Computed values

orthorhombic Ni2PtIrO8 (No. 65) | DFT-r2SCAN | ΔHf -0.84 eV per atom
orthorhombic TlTi11Ge11TaO48 (No. 38) | DFT-HSE06 | crystallographic density Dx 5.68 g/cm^3 | formation energy with respect to competing phases 47 meV per atom
TiCuGe (Pnma) | DFT-r2SCAN | crystallographic density Dx 7.09 g/cm^3 | atomization energy per atom 4.61 eV per atom | electronic density of states at the Fermi level N(EF) 0.596 per eV per atom
monoclinic Zn2SnSiN4 (No. 7) | DFT-r2SCAN | net magnetization 0.00 μB/atom
Ba3ZnO (Cmcm) | DFT-r2SCAN | crystallographic density Dx 5.02 g/cm^3 | formation energy with respect to competing phases 112 meV per atom | atomization energy per atom 3.17 eV per atom | electronic density of states at the Fermi level N(EF) 0.45 per eV per atom
rhombohedral Li13W15N28 (No. 148) | DFT-r2SCAN (remark: the magnetic order is undecided) | net magnetization 0.00 μB/atom
Co4AgSb12 (Im-3) | DFT (LDA) | crystallographic density Dx 8.38 g/cm^3 | formation energy with respect to competing phases 67 meV per atom | electronic density of states at the Fermi level N(EF) 0.35 per eV per atom
orthorhombic Ba2TaAs3 (No. 63) | r²SCAN+rVV10 | net magnetization 0.00 μB/atom
GdHf6NbO16 (P1) | DFT-r2SCAN | elastic shear modulus 91 GPa | Young's modulus (Y) 230 GPa
2H-barium nickel trioxide (No. 194) | r²SCAN+U | particle elongation (Gibbs–Wulff construction) 2.43 | flatness of the equilibrium crystal shape 1 | Wulff area fraction of the main facet family 71 % | average surface energy of the equilibrium crystal shape 0.89 J m⁻² | energy of formation for a particle 5 nanometres in size -1.771 eV per atom | sphericity (Wulff construction) 0.85
tetragonal NiSn4 (No. 141) | DFT-r2SCAN | crystallographic density Dx 7.49 g/cm^3 | atomization energy per atom 3.52 eV per atom | electronic density of states at the Fermi level N(EF) 0.413 per eV per atom
Sb3AsTe2 (P-3m1) | r²SCAN+D4 | ΔHf -0.04 eV per atom
monoclinic VSbO5 (No. 14), (100)-oriented surface | r²SCAN+U+rVV10 | VBM depth below vacuum 9.13 eV
triclinic Sc4Ta2C5 (No. 1), dilute O impurity | DFT-r2SCAN | heat of solution of oxygen on the carbon sublattice -6.44 eV | heat of solution of oxygen on the carbon sublattice at the solubility limit 0.31 eV | relaxation volume of O on the C site -3.4 Å3
orthorhombic In6Al6SbAs11 (No. 17) | r²SCAN+rVV10 | crystallographic density Dx 4.84 g/cm^3 | formation energy with respect to competing phases 17 meV per atom | atomization energy per atom 3.57 eV per atom
orthorhombic aluminium orthovanadate (No. 63) | DFT-r2SCAN | bulk modulus 122 GPa